Calculated properties

When an O atom (neighbours Ga at 1.82 Å (which has 4 O), Ga at 1.83 Å (4 O), Zn at 2.03 Å (4 O)) in Ga-Zn-O in the amorphous phase (Ga:Zn at. ratio 2:1) (defect-free, melt-quenched sample 3, broadened by 1 eV, energy scale aligned to the experimental peak of ZnO) is calculated with LAK with a full core hole on r2SCAN geometries (remark: not checked against measurements; a learned potential made the glass), the O K-edge XANES peak height (absolute cross section, peak 1 of 4) is 0.98 Mb, the O K-edge absorption cross section at the 2nd of 4 peaks is 0.94 Mb, the σ_peak (O K-edge XAS, peak 3 of 4) is 0.65 Mb and the σ_peak (O K-edge, peak 4 of 4) is 0.42 Mb.

We ran LDA on r2SCAN+rVV10 geometries on a free-standing (111) film of 6 cation layers cut from monoclinic (P21/c) HfO2 (bare, doped with 1 Si for Hf per 49 Å² cell, dopants in the middle layers) (remark: not checked against measurements) and found that its E_sol (α-cristobalite in, m-HfO2 out) is 1.835 eV per Si and its abs. change in face-to-face E_vac offset (doped vs. undoped) is 0.26 eV.

When gaseous SiH2(OMe)2 (name: dimethoxysilane) is calculated with G0W0@ωB97X-D3(BJ)//ωB97X-D3(BJ), the negative of the energy of occupied level 7 relative to vacuum, counted from the highest, degenerate levels grouped is 15.6 eV, the negative of the energy of occupied level 8 relative to vacuum, counted from the highest, degenerate levels grouped is 16.1 eV, the negative of the energy of occupied level 9 relative to vacuum, counted from the highest, degenerate levels grouped is 16.3 eV, the negative of the energy of occupied level 10 relative to vacuum, counted from the highest, degenerate levels grouped is 16.6 eV and the negative of the energy of occupied level 11 relative to vacuum, counted from the highest, degenerate levels grouped is 18.4 eV.

When diffusion of O-site S via O vacancies in rutile GeO2 (P42/mnm) (path: the lowest for long-range travel within one plane, charge +2) is calculated with GGA-PBEsol (remark: not checked against measurements), the activation energy for migration is 1.97 eV.